When the Σ29 (520)[001] symmetric tilt grain boundary in fluorite NiSi2 is calculated with DFT-PBEsol (remark: not checked against measurements; a lower structure may exist; may depend on the cell's size), the ideal work of separation is 2.25 J/m². When the reaction HCl* → Cl* + H* on Si-terminated tetragonal MoSi2(112) precovered with 8.1 Cl per nm² (lateral cell area: 1.24 nm²) is calculated with rev-vdW-DF2 (remark: this method missed its lab check on clean surfaces' barriers; the surface itself rearranges; the layer has a lower arrangement that the search missed; counts from the reactant's rearranged layer; the top may be too high, as its layer is in a higher form than the reactant's; may include a further rebuilding of the surface), the reverse activation barrier from the separately adsorbed products is 1.12 eV. When an O atom (bonded to 2 In and 1 Zn; 2.51 Å from the defect) at an O vacancy holding two H (charge +2; as one H on metal and a hydroxyl; the missing O was bonded to 2 In and 1 Zn; nearest metals In at 2.1 Å, Zn at 2.1 Å, In at 2.2 Å, Ga at 2.9 Å and Zn at 3.4 Å) in amorphous InGaZnO4 (cooled at 3 K/ps) is calculated with DFT-r2SCAN (remark: such values missed their lab check; a learned potential made the glass; the sign means little, as η is near 1), the ¹⁷O NMR quadrupolar coupling parameter C_Q is -5.31 MHz and the asymmetry parameter of the nuclear quadrupole interaction is 0.96. When O vacancy in amorphous In–Zn–O with a cation ratio In:Zn of 2:1 (mean over samples) is calculated with DFT-HSE06 (remark: a learned potential made the glass; not checked against measurements), the macroscopic migration barrier, highest saddle on the easiest long-range path minus deepest-site energy, q = +2 is 1.15 eV. We ran RPBE//r2SCAN+rVV10 on the reaction H2(g) + Cl* → H* + HCl(g) (exchange with a surface group; the two bonds swap partners) at a surface Si atom on otherwise H-covered 4H-SiC(112̄0) (H on an adjacent C, 1.07 nm² surface cell) (remark: not checked against measurements) and found that its surface reaction barrier from the adsorbed reactant, E_act is 2.25 eV, its E_TS − E(separated reactants) is 2.28 eV and its activation energy of the reverse reaction starting from the adsorbed products is 1.61 eV. When the reaction Si-O + H2O → Si-OH + H-O of one molecule with one Si-O bond in amorphous phase of Si₄O₅N₂ (one representative site, d(Si–O) = 1.61 Å, ∠Si–O–Si = 149°, attacked Si bound to 3 O + 1 N, leaving O to 2 Si) is calculated with transition-state theory on r2SCAN+rVV10 (remark: not checked against measurements; a learned potential made the glass; may be several orders of magnitude too high; no tunnelling or back reaction), the lg k at 25 °C (rate constant k in s⁻¹, reactant molecule already beside the bond) is -21.5 and the log10 per-bond rate (s⁻¹, equilibrated with 1 bar of gas, 25 °C) is -27.1. We ran HSE06 ΔSCF on r2SCAN+rVV10 geometries on a Si atom (bonded to 3 H and N; one of 2 alike) of intact adsorbed trisilylamine on bare, unpassivated (100) MgO (coverage 0.71 × 10¹⁴ cm⁻²) (remark: not checked against measurements; at best metastable, as a reacted form is lower) and found that its Si 2p3/2 binding energy shift relative to Si bonded to 3 H and N in gas-phase SiH₃(NSi₂H₆) is -1.55 eV. We ran a collision-limit estimate on CCSD(T)//PBE0-D3(BJ) on the gas-phase reaction InCl2(dmae) → InCl2 + dmae (dmae: 2-dimethylaminoethoxo) (remark: not checked against measurements) and found that its log10 of an upper bound on the high-pressure rate constant in s⁻¹ at 200 °C is -24.5, its log10 of an upper bound on the high-pressure rate constant in s⁻¹ at 300 °C is -16.6 and its log10 of an upper bound on the high-pressure rate constant in s⁻¹ at 400 °C is -11.1. When the reaction HF(g) → HF(surface, split or whole) on wurtzite ZnO(0001) hydroxylated with 5.6 bridging OH per nm², after adsorption of 7.4 HF per nm² (A = 1.08 nm² per surface cell) is calculated with RPBE//r2SCAN+rVV10 (remark: not checked against measurements; a rebuilt layer, which a real surface needn't reach; the polar slab has an unscreened field), the integral reaction energy at this coverage, averaged from zero coverage is -0.88 eV and the mean energy of reaction for raising the coverage from 5.6 per nm² to this value is -0.07 eV. When a Mo atom (in Cl3MoO; bonded to O and 3 Cl, and to 3 O of the surface) of the adsorbed product of the step O-H* + MoOCl4 → O-MoOCl3* + HCl on hydroxylated α-Al₂O₃ (0001) facet with bridge-bonded OH at a surface concentration of 15.3/nm² (coverage 0.73 × 10¹⁴ cm⁻²) is calculated with HSE06 ΔSCF on r2SCAN+rVV10 geometries (remark: its lab check passed, but had no case like this; its calibration, in a metal, may not carry over; the product may have lower forms; less sure, as electrons probably drifted into a level that the hole pulls down; functionals disagree widely; less sure for a transition metal in a compound), the Mo 3d5/2 core-level binding energy (CLBE, from the surface's pre-adsorption vacuum level, aligned to one measured peak) is 237.39 eV. When the gas-phase ion-pair formation e⁻ + Al(iPr)2 → Al(iPr)⁺ + iPr⁻ + e⁻ is calculated with r2SCAN-D4//ωB97X-D3(BJ) (remark: not checked against measurements), the reaction threshold energy from thermochemistry at 0 K is 8.94 eV. We ran optB88-vdW//rev-vdW-DF2 on RuO₄ adsorbed on the Ru(0001) surface precovered with 11.8 × 10^14 Si atoms/cm² (lateral cell area: 1.02 nm²) (remark: the same calculation in rev-vdW-DF2 missed its lab check on clean surfaces; it may split as it lands; the layer has a lower arrangement that the search missed) and found that its adsorption energy E_ads (negative = bound) is -8.66 eV.